a-InGaZnO₄ (low density, 5.24 g/cc), Zn atom (neighbours O at 1.87 and 1.91 Å; nearest metal In at 2.91 Å; 1.84 Å from the defect) at an O vacancy holding one H (charge 0; as H on metal; the missing O was bonded to 1 In and 2 Zn; nearest metals Zn at 1.8 Å, In at 1.9 Å, Zn at 2.1 Å, Zn at 2.5 Å and Zn at 3.2 Å) by HSE06 on r2SCAN geometries (remark: not checked against measurements; a learned potential made the glass; the isotropic part lacks core polarization; this form is never the stable one in HSE06) => isotropic ⁶⁷Zn hyperfine coupling 204 MHz, principal ⁶⁷Zn hyperfine value (smallest in size) 194 MHz, principal ⁶⁷Zn hyperfine value (middle in size) 199 MHz, principal ⁶⁷Zn hyperfine value (largest in size) 220 MHz
amorphous Ga-Zn oxide (Ga:Zn = 1:1), Zn atom (neighbours O at 1.91 and 1.92 Å; nearest metal Ga at 2.66 Å; 2.25 Å from the defect) with the most spin in its sphere at an O vacancy holding one H (charge 0; as H on metal; the missing O was bonded to 2 Ga and 2 Zn; nearest metals Zn at 1.9 Å, Ga at 2.1 Å, Ga at 2.1 Å, Zn at 2.3 Å and Zn at 3.2 Å) by LAK on r2SCAN geometries (remark: not checked against measurements; a learned potential made the glass; the isotropic part lacks core polarization; this form is never the stable one in HSE06) => isotropic ⁶⁷Zn hyperfine coupling 424 MHz, principal ⁶⁷Zn hyperfine value (smallest in size) 410 MHz, principal ⁶⁷Zn hyperfine value (middle in size) 415 MHz, principal ⁶⁷Zn hyperfine value (largest in size) 448 MHz
amorphous GaZnO_x (Ga/Zn = 1/5), Zn atom (neighbours O at 1.99, 2.01, 2.02 and 2.02 Å; H at 1.83 Å; nearest metal Ga at 2.94 Å; 1.83 Å from the defect) at interstitial H (charge 0; as H on metal; nearest metals Zn at 1.7 Å, Zn at 1.8 Å, Zn at 3.0 Å, Zn at 3.1 Å and Zn at 3.3 Å) by HSE06 on r2SCAN geometries (remark: a learned potential made the glass; the isotropic part lacks core polarization; this form is never the stable one in HSE06) => isotropic ⁶⁷Zn hyperfine coupling -48.9 MHz, principal ⁶⁷Zn hyperfine value (smallest in size) -37.2 MHz, principal ⁶⁷Zn hyperfine value (middle in size) -48.8 MHz, principal ⁶⁷Zn hyperfine value (largest in size) -60.8 MHz
amorphous Ga-Zn oxide (Ga:Zn = 1:2), Zn atom (neighbours O at 2.04, 2.05, 2.07, 2.19 and 2.20 Å; nearest metal Ga at 2.84 Å; 4.2 Å from the defect) at an O vacancy (charge +1; the missing O was bonded to 2 Ga and 2 Zn; nearest metals Zn at 1.7 Å, Ga at 1.8 Å, Ga at 2.2 Å, Zn at 2.9 Å and Ga at 3.6 Å) by DFT (r2SCAN) (remark: not checked against measurements; a learned potential made the glass; the isotropic part lacks core polarization; this form is never the stable one in HSE06) => isotropic ⁶⁷Zn hyperfine coupling 14.2 MHz, principal ⁶⁷Zn hyperfine value (smallest in size) 14.0 MHz, principal ⁶⁷Zn hyperfine value (middle in size) 14.1 MHz, principal ⁶⁷Zn hyperfine value (largest in size) 14.4 MHz